DFT results

TaTiCo6 [Pmm2, orthorhombic]
functional: BEEF-vdW
net magnetic moment: 0.6 μB per atom

Fr2CuCl5 [P4/mmm, tetragonal], +1.5% equibiaxial strain in (001)
functional: MS0
remark: doubtful: the k-mesh, or the interpolation on it, may be too coarse
net magnetic moment: 0.2 μB per atom

IrCo2PdGa4 [R-3m, rhombohedral]
functional: HSE06
net magnetic moment: 0.4 μB per atom

CrRu2Ni9 [P4/mmm, tetragonal]
functional: r2SCAN
net magnetic moment: 1.2 μB per atom

Co4Au5 [I4/mmm], spins ferromagnetic
functional: PBEsol
net magnetic moment: 0.8 μB per atom

MnSn2 [I4/mcm, tetragonal], +1.2% equibiaxial strain in (110)
functional: mBEEF
net magnetic moment: 1.2 μB per atom

MnS2 [Fmm2, orthorhombic]
functional: rev-vdW-DF2
remark: doubtful: it relaxed to a cell whose proportions differ from the given one's by over 8%
net magnetic moment: 0.3 μB per atom

Fe5Hg [Cmmm, orthorhombic]
functional: LDA (VWN)
net magnetic moment: 2.0 μB per atom

AgTmSe2 [R-3m, rhombohedral]
functional: LDA
net magnetic moment: 0.4 μB per atom

Pd4Co5Ni [P-6m2, hexagonal]
functional: PBEsol
net magnetic moment: 1.1 μB per atom

Fe3CoMnNi [P4mm], +1.6% biaxial strain in the (001) plane
functional: PBEsol+SOC
net magnetic moment: 1.8 μB per atom

Ti7In4 [R-3m, rhombohedral], uniaxial ε_[0001] = +1%, ε⊥ = 0
functional: PBEsol
remark: doubtful
net magnetic moment: 0.1 μB per atom